formula & space group & method & result & observed \\
\hline
Heusler Rh$_{2}$CuSn & Fm$\bar{3}$m & r2SCAN meta-GGA & density 11.05 g/cm³; energy above competing phases -87 meV/atom; cohesive energy 4.85 eV/atom; states at Fermi level 0.39 per eV per atom & - \\
hexagonal LuPdGe & P$\bar{6}$2m & r2SCAN meta-GGA & density 10.58 g/cm³; cohesive energy 5.01 eV/atom; states at Fermi level 0.309 per eV per atom & - \\
hexagonal Na$_{3}$TeF & P6$_{3}$/mmc & r2SCAN meta-GGA & density 3.44 g/cm³; energy above competing phases 17 meV/atom; cohesive energy 3.12 eV/atom & - \\
trigonal CaGaSnH & P3m1 & r2SCAN+rVV10 & density 4.77 g/cm³; energy above competing phases 21 meV/atom; cohesive energy 3.25 eV/atom & - \\
tetragonal KAg$_{2}$Sn$_{2}$ & I4/mmm & DFT (PBEsol) & density 6.26 g/cm³; states at Fermi level 0.49 per eV per atom & - \\
YRu2B2 & Fddd & r2SCAN meta-GGA & density 7.28 g/cm³; energy above competing phases -47 meV/atom; cohesive energy 6.44 eV/atom; states at Fermi level 0.26 per eV per atom & - \\
cubic KSrGaH$_{6}$ & F$\bar{4}$3m & r2SCAN+rVV10 & density 3.10 g/cm³; cohesive energy 2.52 eV/atom & - \\
SrCoO3 & I4/mmm & r2SCAN meta-GGA & density 5.74 g/cm³; energy above competing phases 85 meV/atom; cohesive energy 4.96 eV/atom; states at Fermi level 0.18 per eV per atom & SrCoO3 (perovskite, Pm-3m): density 5.605 g/cm³ (from unit-cell volume) \\
trigonal GeSbTe$_{2}$I & P$\bar{3}$m1 & r2SCAN+D4 & density 5.79 g/cm³; energy above competing phases 17 meV/atom & - \\
orthorhombic ScZr$_{2}$O$_{5}$Br & Pmn2$_{1}$ & r2SCAN+D4 & density 5.03 g/cm³; energy above competing phases 27 meV/atom & - \\
orthorhombic Si$_{2}$CN$_{2}$H$_{2}$ & Cmc2$_{1}$ & r2SCAN meta-GGA & density 2.54 g/cm³; energy above competing phases 40 meV/atom; cohesive energy 5.19 eV/atom & - \\
LaCuSi & P-6m2 & r2SCAN meta-GGA & density 5.95 g/cm³; energy above competing phases 11 meV/atom; states at Fermi level 0.52 per eV per atom & - \\
epsilon-indium monoselenide & P$\bar{6}$m2 & r2SCAN+rVV10 & density 5.47 g/cm³; energy above competing phases -42 meV/atom; cohesive energy 3.33 eV/atom & InSe (rhombohedral, R3m): density 5.53 g/cm³ \\
cubic La$_{3}$BBi & Pm$\bar{3}$m & r2SCAN meta-GGA & density 6.94 g/cm³; energy above competing phases 184 meV/atom; cohesive energy 4.58 eV/atom; states at Fermi level 0.72 per eV per atom & - \\
hexagonal Ca$_{2}$La$_{2}$O(BO$_{3}$)$_{2}$F$_{2}$ & P$\bar{6}$2m & r2SCAN meta-GGA & density 4.57 g/cm³; energy above competing phases 65 meV/atom; cohesive energy 6.54 eV/atom & - \\
1212-type TlSr$_{2}$CaCu$_{2}$O$_{7}$ & - & r2SCAN+rVV10 & density 6.54 g/cm³; energy above competing phases 5 meV/atom; cohesive energy 4.76 eV/atom; states at Fermi level 0.14 per eV per atom & - \\
trigonal LaTiTaO$_{6}$ & P312 & r2SCAN meta-GGA & density 6.33 g/cm³; energy above competing phases 20 meV/atom; cohesive energy 7.17 eV/atom & - \\
triclinic RbAsSe$_{2}$ & P$\bar{1}$ & r2SCAN+rVV10 & density 4.05 g/cm³; energy above competing phases 27 meV/atom; cohesive energy 3.01 eV/atom & - \\
hexagonal CsBaSb & P6$_{3}$/mmc & r2SCAN+rVV10 & density 5.25 g/cm³; cohesive energy 2.95 eV/atom & - \\
Na2O2 & Immm & r2SCAN+rVV10 & density 2.54 g/cm³; energy above competing phases 14 meV/atom; cohesive energy 3.21 eV/atom & Na2O2 (hexagonal, P-62m): density 2.55 g/cm³ \\
LiBeF3 & R-3 & r2SCAN+rVV10 & density 1.47 g/cm³; energy above competing phases 68 meV/atom; cohesive energy 4.98 eV/atom & - \\
hexagonal AgBiCdF$_{6}$ & P$\bar{6}$ & r2SCAN+rVV10 & density 7.80 g/cm³; energy above competing phases -8 meV/atom; cohesive energy 3.68 eV/atom & - \\
orthorhombic LaB$_{2}$N$_{3}$ & Fdd2 & r2SCAN meta-GGA & density 4.40 g/cm³; cohesive energy 6.37 eV/atom & - \\
rhombohedral InGe$_{2}$Se$_{2}$Br$_{3}$ & R3m & r2SCAN+rVV10 & density 5.04 g/cm³; energy above competing phases 92 meV/atom; cohesive energy 3.11 eV/atom & - \\